Simulation summary

crystal	symmetry	case	functional	remark	ω_max(Γ) [cm⁻¹]
tetragonal Nb5Fe	P4/mmm, No. 123	-	DFT (r2SCAN)	without LO-TO splitting	241
orthorhombic VPd	Pmma, No. 51	uniaxial strain ε = +0.75% along [100]	DFT (PBEsol)	without LO-TO splitting	246
tetragonal Ag2ZnSiS4	I-4, No. 82	uniaxial strain ε = -0.8% along [110]	hybrid DFT (HSE06)	without LO-TO splitting	504
monoclinic Ag2HgSiSeTe3	Cm, No. 8	-	MACE-MPA-0 (machine-learned potential)	without LO-TO splitting	323